First-principles data

* Ag (Fm-3m), interstitial N: PBEsol + defect scattering theory dρ_0/dc (c → 0) 9.72 μΩ cm per at.%
* gas-phase DEA channel ZrCl(NH2)3 + e⁻ → ZrCl(NH2)2⁻ + NH2: B2GP-PLYP-D3(BJ)//ωB97X-D3(BJ) (remark: not checked against measurements) thermochemical onset at 0 K 3.75 eV
* gas-phase dissociative electron attachment e⁻ + AlMe(Me-amd) → Al(Me-amd)⁻ + CH3, Me-amd: N,N'-dimethylacetamidinato: ωB97M-V//ωB97X-D3(BJ) (remark: not checked against measurements) thermochemical onset at 0 K 2.36 eV
* GaN with SiO2 films on its polar faces, mean line of the regular O atoms inside the amorphous SiO2 in a stack: r2SCAN ΔSCF on HSE06 geometries (remark: one small model of the interface) E_B(O 1s) vs. GaN VBM, calibrated on one measured line 530.25 eV
* clean TiN (100) facet, reaction Ru(EtCp)2 → C14H17Ru* + H* (by C-H scission, on the surface's metal atoms; Ru(EtCp)2 = bis(ethylcyclopentadienyl)ruthenium) at a full inhibitor layer of butanal (bound by butanal → C4H7O* + ½ H2; 5.6 per nm²), less one molecule per cell,, 1.78 nm² cell, gas at 10 Pa: transition-state theory on r2SCAN+rVV10 (remark: not checked against measurements; a higher saddle may lie on the way; an unconfirmed saddle; with estimated vibrations) Arrhenius activation energy for reaction from the adsorbed state (250 °C) 2.07 eV, base-10 logarithm of the Arrhenius A factor for reaction from the adsorbed precursor state in s⁻¹ at 250 °C 13.5, log10 of the first-order rate constant for reaction of the adsorbed species, in s⁻¹, at 250 °C -6.4, log10 of the reaction probability at 250 °C -19.8
* molybdenite (MoS2) (P6_3/mmc, No. 194), defect pair of a S monovacancy and C incorporated on the S sublattice, 2H polytype, at the measured lattice, charge 0, atom: S with 3 Mo at 2.38 to 2.42 Å, 3.3 Å from the defect: PBEsol ΔSCF on r2SCAN geometries (remark: such values missed their lab check, which had only other elements) S 2p XPS chemical shift relative to the defect-free host 0.02 eV
* 4H-SiC, S incorporated on the Si sublattice, 4H polytype, charge +2, on the Si site with 4 C at 1.88 to 1.89 Å, atom: Si with 4 C at 1.86 to 1.95 Å, 3.1 Å from the defect: r2SCAN ΔSCF (remark: such values missed their lab check; the frozen core may make Si's shifts 10 to 20% too large) Si 2p BE shift referenced to the same crystallographic site in the pristine host 0.96 eV, Si 2p BE shift referenced to the mean over Si sites in the pristine host 0.94 eV, initial-state contribution to the Si 2p core-level shift relative to the same site in the perfect crystal 0.96 eV, final-state contribution to the Si 2p core-level shift relative to the same site in the perfect crystal 0.00 eV
* isolated neutral Nb–Rh atom pair, lowest electronic state found: scalar-relativistic r2SCAN E(next) − E(lowest) for the electron configurations found at R = 0.8 Å 0.79 eV, E(next) − E(lowest) for the electron configurations found at R = 0.9 Å 0.64 eV, E(next) − E(lowest) for the electron configurations found at R = 1 Å 0.41 eV, E(next) − E(lowest) for the electron configurations found at R = 1.2 Å 0.05 eV, E(next) − E(lowest) for the electron configurations found at R = 1.4 Å 0.05 eV, E(next) − E(lowest) for the electron configurations found at R = 1.5 Å 0.13 eV
* V_Al on Al-terminated C2/m CuAl(110), ideal cut, lowest-energy termination, cell with β = 125°: r2SCAN + transition-state theory with r2SCAN vibrations (remark: this method missed its lab check on pure metals' adatoms; a lower form of the defect may exist; this ideal face wouldn't be stable in equilibrium; the path runs obliquely to this direction) log10 of the in-plane defect diffusivity perpendicular to [1-10] in cm²/s at 300 °C -8.0, log₁₀ δD (surface mass transport, cm³/s, 100 °C, across [1-10], stoichiometric) -23.0, log₁₀ δD (surface mass transport, cm³/s, 300 °C, across [1-10], stoichiometric) -18.1, log₁₀ δD (surface mass transport, cm³/s, 400 °C, across [1-10], stoichiometric) -16.7
* the aqueous cleavage of the Si-N bond of Si(OH)3-N(SiH3)2 (a cluster model of silicon nitride) by water, 3 further explicit waters, in pure water, associative path: ωB97M-V/SMD//B3LYP-D4 (remark: this method missed its lab check; ωB97M-V's Si-N barriers are far below those from measured etch rates) gas-phase ΔE_el part of the activation Gibbs energy at 25 °C 18.6 kJ/mol, continuum solvation contribution to the Gibbs energy of activation at 25 °C 21.2 kJ/mol, zero-point component ΔE_ZPE of the Gibbs activation energy at 25 °C 8.0 kJ/mol, thermal enthalpy correction to ΔG‡ (excluding ZPE) at 25 °C -7.0 kJ/mol, −TΔS‡ at 25 °C 61.2 kJ/mol
* freestanding (001)-oriented ZrO2 thin film 6 cation layers thick, cut from the ferroelectric orthorhombic Pca2_1 phase, polar axis c, with 1 × (OH⁻ added on the positive face and H⁺ added on the negative face) per 27 Å² cell: PBEsol on r2SCAN+rVV10 geometries (remark: not checked against measurements; rough, as the bare film leaves this phase) reaction energy relative to the bare film per pair of charges added to the surfaces, with uptake of H2O (negative if favorable) -1.379 eV
* tetragonal ordered Ge0.25Si0.75 (P-4m2, No. 115), Li incorporated on the Ge sublattice, an ordered alloy: HSE06 nearest-neighbour distance d_NN of Li (neighbour: Si), charge -2 2.34 Å, Li off-site displacement, q = -2 0.04 Å